Compound  Symmetry  System  Method  Remark  Result
MnFe3 (010)  Cmmm, orthorhombic  film thickness 7.9 Å  PBEsol  doubtful  computed band-gap energy 0.0 eV
ZrTi4N5  I4/m  neutral O interstitial, 30-atom cell  r2SCAN  -  average DOS within approximately ±0.4 eV of the Fermi level 0.377 states/eV per atom